DFT results

Al8SbAs7 in F-43m, Ga on Al's site, an ordered alloy, on the 16e site with 3 As + 1 Sb neighbours at a mean 2.49 Å / hybrid DFT (HSE06) / only stable charge state q: 0.00 e
zincblende CdS in F-43m, Be_Cd center / r²SCAN with HSE06 band edges / only stable charge state q: 0.00 e
ordered Mg0.5Zn0.5Se in P-4m2, Ni_Zn center, atomically ordered alloy / DD-RSH-CAM (remark: this method missed its lab check) / only stable charge state q: 0.00 e
ordered Ga0.5Al0.5Sb in P-4m2, Nb_Ga center, atomically ordered alloy / DD-RSH-CAM / only stable charge state q: 0.00 e